Pt4SiH2 (P4/mmm) by PBEsol -> phonon-limited resistivity at 300 K 5.1 μΩ cm
ScF3 (Pm-3m) by r2SCAN -> formation energy -4.25 eV/atom; vs experiment: formation enthalpy = -389.4 kcal/mol (298 K)
NbP5O15 (C2) by r2SCAN, of the electrons alone, at long wavelengths -> refractive index 1.692, birefringence 0.064
Pb2AuLa (P4/nmm) by PBE -> formation energy -0.51 eV/atom